C$_{17}$H$_{16}$N$_{2}$S$_{3}$ (P$\bar{1}$) | r2SCAN+rVV10 | electron density-of-states effective mass: 2.9 m0 | 300 K effective density of conduction-band states N$_{C}$: 1.2e+20 per cm³ | spacing of the two lowest CBs: 0.02 eV | hole effective mass: 8.0 m0 | valence band DOS mass: 7.4 m0 | 300 K effective density of valence-band states N$_{V}$: 5e+20 per cm³